Within optB88-vdW//rev-vdW-DF2, (CH3)2NNH2* → CH3N(CH2)NH2* + H*, Ru(0001), 3.1 Me-amd nm⁻² precoverage (1.59 nm² cell, Me-amd: N,N'-dimethylacetamidinate) (remark: the same calculation in rev-vdW-DF2 missed its lab check on clean surfaces' barriers; any barrier to entering the layer is left out) is found to have an energy of the transition state relative to the gas-phase reactant of 0.24 eV.

Within optB88-vdW//rev-vdW-DF2, the elementary step CH3CH2OH(ad) → CH2CH2OH(ad) + H(ad) on acac-modified Mo(110) (ligand density 2.3 nm⁻²) (1.75 nm² cell, acac: acetylacetonate) (remark: the same calculation in rev-vdW-DF2 missed its lab check on clean surfaces' barriers; the layer has a lower arrangement that the search missed; any barrier to entering the layer is left out) is found to have an energy of the transition state relative to the gas-phase reactant of -0.07 eV.

the reaction CH3CH(CH3)OH* → CH3C(CH3)OH* + H* on Rh(111) precovered with 2.5 Me-amd per nm² (1.57 nm² cell, Me-amd: N,N'-dimethylacetamidinate) was studied in rev-vdW-DF2 (remark: this method missed its lab check on clean surfaces' barriers; any barrier to entering the layer is left out), where its energy of the transition state relative to the gas-phase reactant equals 0.25 eV.